| Crystal | Symmetry | Functional | Magnetic moment per atom [Bohr magnetons per atom] |
|---|---|---|---|
| strontium platinum rhodium oxide SrPtRh2O6 | C2/c | DFT (r2SCAN) | 0.00 |
| magnesium beryllium chloride Mg2BeCl6 | C2 | r2SCAN+rVV10 | 0.00 |